Si replacing Ru at the coincidence heterointerface of RuAl(110) and the Ta-terminated (0001) face of WC-prototype TaN, substituting on the most compressed Ru site, one solute atom per 1.51 nm², matched at 6:10 surface cells, rotated by 24.7°, TaN strained by 1.6% and -0.5% by DFT-r2SCAN (remark: not checked against measurements; an idealized interface, with no sites tried inside the TaN; a lower, rearranged form isn't counted) -> segregation energy relative to a substitutional site in bulk RuAl (negative = favorable segregation) 0.60 eV
Sn substituting for Ru at the Σ3 (112)[1-10] symmetric tilt grain boundary in CsCl-type RuAl, one solute atom per 0.87 nm² by RPBE (remark: not checked against measurements) -> ΔE_seg for the lowest-energy segregation site, bulk RuAl substitutional reference (negative = attractive) -0.52 eV
Al substituting for Ru at the RuAl(110)/N-terminated TiN(111) coincidence interface, one antisite atom per 1.64 nm², matched at 13:21 surface cells, rotated by 11.3°, TiN strained by 1.7% and -1.2% by DFT-r2SCAN (remark: not checked against measurements; an idealized interface, with no sites tried inside the TiN) -> ΔE_seg for the lowest-energy segregation site, bulk RuAl substitutional reference (negative = attractive) -1.21 eV